formula	symmetry	theory	result
monoclinic Mn4SiP3	Pm	r2SCAN meta-GGA	average volume per atom 12.6 Å^3/atom
SrCa2Ni3Ir3	P2	r2SCAN meta-GGA	ρ 10.08 g/cc; energy above the convex hull of competing phases 24 meV per atom; cohesive energy 4.92 eV per atom; total DOS at the Fermi energy 0.47 per eV per atom